First-principles data

Crystal	Symmetry	System	Functional	Result
BN	No. 216	vacancy–S complex (VB–SN)	HSE06	E(-2/-1) - E_VBM 3.34 eV; E_CBM - E(-2/-1) 2.46 eV
Ti4GeN2	No. 63	-	r2SCAN	average volume per atom 12.3 Å^3/atom
D1a MoNi4	-	-	r2SCAN	nearest-neighbour Ni–Ni distance 2.50 Å; minimum molybdenum–nickel bond distance d_min 2.52 Å
MnP-type WP	No. 62	(101) slab, P termination above P and W	r2SCAN	P surface-atom displacement along the outward normal, referenced to the slab center -0.05 Å